Formula  Space group  Functional  Remark  Volume [Å³ per atom]
FeNi₆  No. 139  EAM (force field)  -  10.7
MnVSn₂Se₈  No. 2  rVV10  not the ground state; doubtful: it relaxed to a cell whose proportions differ from the given one's by over 8%  24.0
Cs2ZnCl3F2  Amm2  r2SCAN meta-GGA  -  27.3
AcZnAsO  No. 129  PET-MAD-S 1.6 (machine-learned potential)  -  20.2
Sm₂BiO₂  No. 139  DFT (PBEsol)  -  21.0
Pt₄Pd₃Al  No. 69  EAM (force field)  -  14.8
CaCu₂AsP  No. 156  DFT (PBEsol)  -  17.7
CaHF  No. 216  TM  -  13.3